gas-phase ion-pair formation e⁻ + LaEtCl2 → LaEtCl⁺ + Cl⁻ + e⁻
functional: ωB97M-V//ωB97X-D3(BJ)
remark: not checked against measurements
thermodynamic energy threshold E_thr at 0 K: 7.07 eV

gas-phase dissociative ionization e⁻ + RhCp(thf) → RhCp⁺ + THF + 2 e⁻, thf: tetrahydrofuran
functional: B2GP-PLYP-D3(BJ)//ωB97X-D3(BJ)
remark: not checked against measurements
thermodynamic energy threshold E_thr at 0 K: 7.27 eV